Computed values

Formula, Symmetry, Theory, Cell volume per atom [Å³ per atom]
cubic UAu₄Al, F-43m, MACE-MPA-0 (machine-learned potential), 20